Simulation summary

[HSE] monoclinic MgIn2(P2S6)2 (P2, #3): theoretical band gap E_g = 2.2 eV
[r2SCAN+rVV10] orthorhombic tin disulfide (SnS2) (Pnma, #62), (120) facet: surface energy per unit area = 0.5 J m-2
[r²SCAN] (131)-oriented orthorhombic Ta3WSi2 surface (Fmm2, #42): surface energy per unit area = 2.7 J m-2
[HSE] trigonal Ta3V10S25 (P-3m1, #164): theoretical band gap E_g = 0.0 eV
[r²SCAN] (10-12)-oriented hexagonal LaCuSb surface (P63/mmc, #194): work function φ = 3.2 eV
[r2SCAN+rVV10] triclinic RbKPbSnBr2Cl4 (P-1, #2): shear modulus = 7 GPa, Young's modulus (Y) = 18 GPa
[r²SCAN] monoclinic Cu7Zr16N16Se12 (Pm, #6): mean atomic volume = 16 Å^3/atom
[r²SCAN] Sc2BiSe (R-3m), neutral Se vacancy, Se-rich: ΔE_f = 4.5 eV